{"compound": "Li4Al3GaSe8", "space_group": "I-4m2, No. 119", "method": "r2SCAN", "effective mass of electrons [m_0]": 0.24}
{"compound": "YScIn2N4", "space_group": "P2/m, No. 10", "method": "HSE06", "calculated largest eigenvalue gap in the neighborhood of the Fermi level [eV]": 2.843, "calculated occupied-unoccupied gap [eV]": 2.843}
{"compound": "TaMnNi14", "space_group": "P4/mmm, No. 123", "method": "HLE17", "electronic density of states near the Fermi level (within about 0.4 eV) [states/eV per atom]": 1.052, "spin polarisation in the vicinity of the Fermi level [%]": -54.36, "maximum spin magnetic moment on a single atom [μB]": 3.966}
{"compound": "Hf2MoPd(110)", "space_group": "Fm-3m, No. 225", "system": "thickness t = 6.9 Å", "method": "r2SCAN+D3(BJ)+SOC", "surface energy γ [J/m2]": 2.6}